We ran r2SCAN on 4H-SiC (P63mc) with As on 0.781% of the C sites (3.8×10²⁰ cm⁻³) (periodic array of neutral dopants, site beside 4 Si (hexagonal), at the undoped r2SCAN lattice, site symmetry 3m, no spin-orbit coupling) (remark: the same calculation in HSE06 missed its lab check; another form is close in energy, and other methods may prefer it) and found that its calculated change in Eg with doping (host-like valence edge to host-like conduction edge) is -0.065 eV.

When a C atom (bonded to 3 H and C) of intact adsorbed Si(nPr)(OMe)3 on hydroxylated m-HfO₂(-111) with terminal and bridging OH coverages of 2.3 and 2.3 nm⁻² (coverage 0.76 per nm²) is calculated with r²SCAN ΔSCF on r²SCAN+rVV10 geometries (remark: not checked against measurements), the core-level C 1s binding-energy shift (relative to C bonded to 3 H and C in gaseous Si(nPr)(OMe)3) is -0.62 eV, the initial-state part of the C 1s shift (relative to C bonded to 3 H and C in gaseous Si(nPr)(OMe)3) is 0.28 eV and the final-state (screening) part of the C 1s shift (relative to C bonded to 3 H and C in gaseous Si(nPr)(OMe)3) is -0.90 eV.